formula	space group	system	expt.	method	remark	ΔH$_f$ [eV/atom]
Al1 Au6 Pd1	I4/mmm, No. 139	-	-	DFT (LDA)	doubtful: it includes the strain energy of another functional's geometry	-0.21
Al3 Hf2 Mo1	R$\bar{3}$m, No. 166	-	-	rSCAN	doubtful: it includes the strain energy of another functional's geometry	-0.46
Cu2ZnPd	Fm-3m	-	-	rev-vdW-DF2	-	-0.16
Sc1 Ti1	P$\bar{6}$m2, No. 187	superlattice with 3/3 periodicity	-	DFT-r2SCAN	doubtful	0.06
ordered Ta$_{0.5}$Nb$_{0.5}$Mo	P4/mmm, No. 123	-	-	DFT-PBEsol	-	-0.16
Nb1 Rh1 Ta2	P4/mmm, No. 123	-	-	r²SCAN+SOC	-	-0.30
ZrSi	Cmcm	-	ZrSi (phase not stated): formation enthalpy = -35.5 kcal/mol (298 K)	MACE-MPA-0 (machine-learned potential)	doubtful: it relaxed to a cell whose proportions differ from the given one's by over 8%	-0.51
NaGaPH	P3m1	-	-	DFT-PBEsol	-	-0.35
Ag2 Ca1 Zr2	I4/mmm, No. 139	-	-	DFT (LDA)	-	0.04
C3 Nb2 Ta1	P4/nmm, No. 129	-	-	MS-PBEl	doubtful: it includes the strain energy of another functional's geometry	-0.57
HgZn2Te3	P3m1	-	-	DFT-HSE06	-	-0.49
ordered GeS$_{0.4}$Se$_{0.2}$Te$_{0.4}$	C2/m, No. 12	-	-	WC	doubtful: it includes the strain energy of another functional's geometry	-0.19
Al1 Ga1 Po1 S4	I$\bar{4}$, No. 82	-	-	PET-MAD-S 1.6 (machine-learned potential)	-	-0.78
ordered SnS$_{0.5}$Se$_{0.5}$Te	P3m1, No. 156	-	-	DFT-HSE06	doubtful: it includes the strain energy of another functional's geometry	-0.13
Al1 Ca1 Ga1 Se4	Ama2, No. 40	-	-	rev-vdW-DF2	doubtful: it includes the strain energy of another functional's geometry	-1.11
Al1 C4 Hf2 Zr1	Pmmm, No. 47	-	-	SevenNet-l3i5 (machine-learned potential)	-	-0.53